Formula & Symmetry & System & Theory & Remark & Result \\
\hline
cubic SrTiO3 & Pm-3m & -1% uniaxial strain along [001] & DFT (r2SCAN) & - & frequency of the lowest Γ-point optical mode (negative values denote imaginary frequencies) -57.17 1/cm \\
YGaP2 & P-4m2 & - & DFT (r2SCAN) & - & frequency of the lowest Γ-point optical mode (negative values denote imaginary frequencies) 71.80 1/cm \\
IrRh2Al & P4/mmm & - & DFT (PBEsol) & - & frequency of the lowest Γ-point optical mode (negative values denote imaginary frequencies) 123.4 1/cm \\
AlPO4 & I-4 & -1.5% biaxial strain in the (001) plane & DFT (r2SCAN) & - & frequency of the lowest Γ-point optical mode (negative values denote imaginary frequencies) 135.9 1/cm \\
TaNbMo6 & P4/mmm & - & PET-OMat-S (machine-learned potential) & - & frequency of the lowest Γ-point optical mode (negative values denote imaginary frequencies) 68.19 1/cm \\
MoSSe & P-6m2 & - & GFN1-xTB (tight binding) & doubtful: it relaxed to a cell whose proportions differ from the given one's by over 8% & frequency of the lowest Γ-point optical mode (negative values denote imaginary frequencies) 19.45 1/cm \\
LaH2F & P6/mmm & +1.6% axial strain along [11-20] at fixed cross-section & SevenNet-0 (machine-learned potential) & - & frequency of the lowest Γ-point optical mode (negative values denote imaginary frequencies) 65.85 1/cm \\
Sc2AlGaO6 & R3 & - & PET-OMat-S (machine-learned potential) & - & frequency of the lowest Γ-point optical mode (negative values denote imaginary frequencies) 185.8 1/cm \\
β-AgI & P63mc & - & DFT (PBEsol) & - & frequency of the lowest Γ-point optical mode (negative values denote imaginary frequencies) 20.32 1/cm \\
WMo2 & Fmmm & (001) in-plane biaxial strain of +1.5% & DFT (r2SCAN) & - & frequency of the lowest Γ-point optical mode (negative values denote imaginary frequencies) 132.9 1/cm \\
LiCuAl2 & Fm-3m & - & DFT (PBEsol) & - & frequency of the lowest Γ-point optical mode (negative values denote imaginary frequencies) 187.7 1/cm \\
In3GaSe3S & P3m1 & (0001) in-plane biaxial strain of +1.5% & r2SCAN+rVV10 & - & frequency of the lowest Γ-point optical mode (negative values denote imaginary frequencies) 19.57 1/cm \\
BaZrTe3 & P63/mmc & - & PET-OMat-S (machine-learned potential) & - & frequency of the lowest Γ-point optical mode (negative values denote imaginary frequencies) -53.12 1/cm \\
AlGaB2N4 & P-42m & - & DFT (PBEsol) & - & frequency of the lowest Γ-point optical mode (negative values denote imaginary frequencies) 272.8 1/cm; one-third of the trace of the high-frequency dielectric tensor 5.175; long-wavelength refractive index n_∞ averaged over polarisation directions 2.275; extraordinary minus ordinary refractive index 0.048 \\
YPtBi & F-43m & +1.6% uniaxial strain along [001], other dimensions held & MACE-MPA-0+D3(BJ) (machine-learned potential) & - & frequency of the lowest Γ-point optical mode (negative values denote imaginary frequencies) 117.1 1/cm \\
In3GaSe4 & I-42m & lattice fixed to that of In3GaTe4 & DFT (PBE) & - & frequency of the lowest Γ-point optical mode (negative values denote imaginary frequencies) -39.31 1/cm \\